[GGA-PBEsol] Sr-Ag-Zn-In compound SrAgZn2In [Imm2, #44]: lowest optical-branch frequency at the BZ center (negative for an imaginary mode) = 69.66 cm⁻¹, e-ph coupling constant = 0.515, electronic mean free path ℓ at 300 K = 7.065 nm
[r²SCAN] Ti-Ni-Pd-Ga compound Ti2NiPdGa2 [P-6m2, #187], at 12 GPa: lowest optical-branch frequency at the BZ center (negative for an imaginary mode) = 77.66 cm⁻¹
[r²SCAN] α-BeO: lowest optical-branch frequency at the BZ center (negative for an imaginary mode) = 338.3 cm⁻¹, average κ_L at 300 K = 355.4 W/m-K, phonon thermal conductivity perpendicular to the c-axis at 300 K = 358.4 W/m-K, κ_L along the c axis at 300 K = 349.3 W/m-K, orientation-averaged phonon thermal conductivity at 300 K for isotopically pure material = 363.6 W/m-K [lab value: thermal conductivity = 272 W/(m K) (ceramic, 300 K, 2% porosity), thermal conductivity = 370 W/(m K) (bromellite, in the basal plane), thermal conductivity = 250 W/(m K) (wurtzite, ceramic)]
[r²SCAN] indium gallium aluminum nitride InGa6AlN8 [P-42m, #111]: lowest optical-branch frequency at the BZ center (negative for an imaginary mode) = 128.4 cm⁻¹, average κ_L at 300 K = 71.28 W/m-K, phonon thermal conductivity perpendicular to the c-axis at 300 K = 75.18 W/m-K, κ_L along the c axis at 300 K = 63.50 W/m-K, orientation-averaged phonon thermal conductivity at 300 K for isotopically pure material = 75.20 W/m-K
[GGA-PBEsol] Zr-Cd-Cu compound ZrCdCu [P-6m2, #187]: lowest optical-branch frequency at the BZ center (negative for an imaginary mode) = 74.93 cm⁻¹, phonon contribution to the basal-plane electrical resistivity at 300 K = 106.1 μΩ·cm, e-ph coupling constant = 0.609, electronic mean free path ℓ at 300 K = 3.572 nm
[HSE] Mg2Zn3S4Te [R3m, #160], -0.75% biaxial strain in the (0001) plane: lowest optical-branch frequency at the BZ center (negative for an imaginary mode) = 29.91 cm⁻¹
[GGA-PBEsol] Mo-Ru-Al compound MoRu2Al [P4/mmm, #123]: lowest optical-branch frequency at the BZ center (negative for an imaginary mode) = 176.3 cm⁻¹
[r²SCAN] In2Ga2AlP5 [R3m]: lowest optical-branch frequency at the BZ center (negative for an imaginary mode) = 44.95 cm⁻¹, average κ_L at 300 K = 32.72 W/m-K, phonon thermal conductivity perpendicular to the c-axis at 300 K = 37.71 W/m-K, orientation-averaged phonon thermal conductivity at 300 K for isotopically pure material = 33.34 W/m-K
[GGA-PBEsol] D019 Fe3Sn [P63/mmc], -1.2% biaxial strain in the (0001) plane: lowest optical-branch frequency at the BZ center (negative for an imaginary mode) = 109.6 cm⁻¹
[MACE-MPA-0+D3(BJ) (machine-learned potential)] lithium yttrium sulfide LiYS2 [I41/amd, #141]: lowest optical-branch frequency at the BZ center (negative for an imaginary mode) = 98.28 cm⁻¹
[LDA] I [P2/c], -2% biaxial strain in the (001) plane: lowest optical-branch frequency at the BZ center (negative for an imaginary mode) = 34.12 cm⁻¹
[PBEsol+D3] Li2CdGeSe2Te2 [Fmm2, #42]: lowest optical-branch frequency at the BZ center (negative for an imaginary mode) = 25.03 cm⁻¹